With transition-state theory on r2SCAN+rVV10, we obtain for the reaction O-SiH3* + glycol → O-SiH2(OCH2CH2OH)* + H2 (co-reactant's ligand exchange; following O-H* + SiH3(NiPr2) → O-SiH3* + HNiPr2; the grafted Si is bonded to one O of the surface) on α-cristobalite SiO2(101) with a single-silanol surface concentration of 4.9 × 10¹⁴ cm⁻² (1.63 nm² cell) (remark: this method missed its lab check on barriers; a higher saddle may lie on the way) a log10 of the number of barrier crossings per second per free site from the gas at 1 Torr and 200 °C of -4.5, a log10 of the number of barrier crossings per second per free site from the gas at 1 Torr and 300 °C of -4.0, a log10 of the number of barrier crossings per second per free site from the gas at 1 Torr and 400 °C of -3.6, a log10 of the first-order rate constant in s⁻¹ for barrier crossing from the adsorbed state at 100 °C of -5.3, a log10 of the first-order rate constant in s⁻¹ for barrier crossing from the adsorbed state at 200 °C of -1.7 and a log10 of the first-order rate constant in s⁻¹ for barrier crossing from the adsorbed state at 300 °C of 0.7.
Calculations on the etch step (*Ge)2(*GeF)GeF + H2O(g) → (*Ge)2GeF(OH) + *GeHF (H2O breaking the Ge-Ge dimer bond) on (2×1) Ge(100) with one fluorine atom chemisorbed on each atom of the surface dimers (1.28 nm² cell) with transition-state theory on HSE06-D3(BJ)//r2SCAN+rVV10 (remark: r2SCAN+rVV10 missed its lab check on barriers) yield a decadic logarithm of the barrier-crossing frequency per vacant site in s⁻¹ from the gas at 1 Torr and 25 °C of -1.5, a decadic logarithm of the barrier-crossing frequency per vacant site in s⁻¹ from the gas at 1 Torr and 250 °C of 0.0, a decadic logarithm of the barrier-crossing frequency per vacant site in s⁻¹ from the gas at 1 Torr and 600 °C of 1.0, a base-10 logarithm of the first-order rate constant in s⁻¹ for reaction of the adsorbed reactant at 25 °C of -0.7, a base-10 logarithm of the first-order rate constant in s⁻¹ for reaction of the adsorbed reactant at 250 °C of 4.9 and a base-10 logarithm of the first-order rate constant in s⁻¹ for reaction of the adsorbed reactant at 600 °C of 7.9.